Calculated properties

Compound & Space group & Case & Functional & Remark & Surface energy γ [J/m2] \\
\hline
ordered Hf$_{0.5}$Zr$_{1.5}$S$_{3}$ (131) & No. 12 & - & r2SCAN+rVV10 & - & 0.8 \\
Mg$_{4}$Mo$_{2}$O$_{9}$ (magnesium molybdenum oxide) & No. 15 & (112)-oriented surface & r2SCAN & - & 1.1 \\
Pd$_{2}$TlPb$_{3}$ intermetallic & No. 42 & (131)-oriented surface & r2SCAN & - & 0.5 \\
K$_{2}$Cd$_{3}$GeP$_{4}$ (0001) & No. 164 & - & r2SCAN & - & 0.5 \\
NaAu4In2 & I4/mmm & (103) surface & r2SCAN & - & 0.5 \\
Sr$_{2}$InGe$_{3}$ (strontium indium germanide) & No. 156 & (01-12)-oriented surface & r2SCAN & - & 0.5 \\
Ni7GeO16 & P-3m1 & (0001) surface, no spin & r2SCAN+U+rVV10 & - & 0.2 \\
LiTb$_{2}$Pd$_{5}$ intermetallic & No. 139 & (100)-oriented surface & r2SCAN & - & 1.4 \\
Nb$_{3}$Sb$_{2}$Te$_{5}$ (101) & No. 136 & - & r2SCAN & may be polar & 0.8 \\
PtSnTe & P213 & (210) surface & r2SCAN & - & 0.9 \\
Y15WAu16 & Fm-3m & (100) surface & r2SCAN & - & 1.3 \\
Sc$_{3}$MgAg$_{4}$ intermetallic & No. 166 & (0001)-oriented surface & r2SCAN & - & 1.2 \\
shandite Co$_{3}$InSnS$_{2}$ (0001) & - & spin-unpolarized & r2SCAN+rVV10 & may be polar & 1.2 \\
SrMg$_{8}$Cd$_{15}$S$_{24}$ (strontium magnesium cadmium sulfide) & No. 1 & (10-1)-oriented surface & r2SCAN & - & 0.5 \\
MgZn2-type ZrTc$_{2}$ (20-23) & - & - & r2SCAN & - & 2.8 \\
Ti$_{2}$Mn$_{3}$Ge (titanium manganese germanide) & No. 194 & (20-21)-oriented surface & r2SCAN & - & 1.9 \\